First-principles data

Task: estimate the transition-state theory on r2SCAN+rVV10 result for one NH3 molecule in normal-density amorphous SiO2 generated by bond switching (diffusion bottleneck of a single cell, in an Si9O9 ring, centered 2.46 Å from the closest atom of the guest-free glass, closest contact d(H–O) = 2.33 Å) (remark: not checked against measurements; the glass is a bond-switching model; uncertain by an order of magnitude or more; a real film may be far more permeable).
Answer: log10 of that cell's dilute-gas permeability in mol/(m s Pa) at 200 °C -16.5, log10 of that cell's dilute-gas permeability in mol/(m s Pa) at 400 °C -16.0 and log10 of that cell's dilute-gas permeability in mol/(m s Pa) at 900 °C -15.3

Task: estimate the r2SCAN with semicore states result for an O atom (bonded to 3 In and 1 Zn at 2.01 to 2.42 Å) in amorphous InGaZnO4 of low density (5.53 g/cm³) (defect-free, quenched sample 8) (remark: such values missed their lab check; a learned potential made the glass).
Answer: nuclear quadrupole coupling constant C_Q of ¹⁷O -2.03 MHz

Task: estimate the r2SCAN+rVV10 result for the etch step (*Si)GeBr3 + H2O(g) → *SiH + GeBr3(OH)(g) (H2O breaking the last Ge-Si back bond) on H-terminated Si(111) (one H per surface Si atom) (supercell cross-section 1.15 nm²) (remark: its k-points omit Γ, so the gap may be too wide).
Answer: highest occupied level of the slab relative to the vacuum level before reaction -5.66 eV, vacuum-aligned LUMO level of the starting slab -4.23 eV and vacuum-aligned highest occupied level of the product slab, free of gaseous products -5.05 eV

Q: What does hybrid DFT (HSE06) give for an O vacancy near the interface of amorphous SiO2 on amorphous InGaZnO4 (1.5 Å into the amorphous SiO2 from interface 2, at a site bonded to 2 Si) (remark: one site in one model; one charge is only metastable; includes a wider rearrangement of the stack; the carrier is trapped on other atoms nearby; a lower state of another sort isn't counted; not converged with the cell's size; this method missed its lab check; includes rebonding)?
A: The mass-weighted displacement ΔQ between charge states +2 and 0 is 36.1 amu^½ Å.